DFT results

| Crystal | Space group | Theory | Formation energy [eV/atom] |
|---|---|---|---|
| Sr2FeO3Br | P4/nmm | r²SCAN+U | -2.56 |